First-principles data

Q: What does rVV10 give for SnSH2 [Cm]?
A: The ρ is 2.952 g cm⁻³, the avg. NN distance r_NN is 1.695 Å, the lattice constant a is 6.599 Å, the lattice parameter b is 3.794 Å, the β angle of the conventional unit cell is 108.8 degrees and the average of the 3 shortest interatomic distances from the Sn site is 2.640 Å.

Q: What does DFT-HSE06 give for cubic Te [Pm3̄m, cubic]?
A: The calculated band gap is 0.00 eV.
In experiments on Te (P3121), the band gap is 0.32 eV (300 K, direct).